DFT results

r²SCAN on r²SCAN+rVV10 geometries run on hydrogenated amorphous silicon carbonitride (SiCN:H) with 21% H (modelled as Si46N32C26H28), reaction Si-H + H2 → Si-H + H2 of one molecule with one Si-H bond, at one 1.47 Å bond picked for a low transition state, with the attacked Si bonded to 1 H, 2 N and 1 C, and the leaving H to 1 Si (remark: the same calculation in r2SCAN+rVV10 missed its lab check on reaction energies; the glass is a bond-switching model; this glass's gap and easiest reactions may be those of defects; an exchange, so it measures only a rearrangement of the glass) finished: net reaction energy (zero at infinitely separated molecule and glass, byproduct evolved as free gas, exothermic negative) = 0.00 eV
r²SCAN+rVV10//rev-vdW-DF2 run on reaction SiH3CH3* → CH3* + SiH3* on Ni/Si-terminated NiSi(111) precovered with 1.9 Me-amd per nm², 1.54 nm² cell, Me-amd: N,N'-dimethylacetamidinate (remark: not checked against measurements; the layer rearranges into a higher form than its reference, and a lower one may exist; the search may have missed a lower arrangement of the layer) finished: reaction energy with each species adsorbed separately = -0.61 eV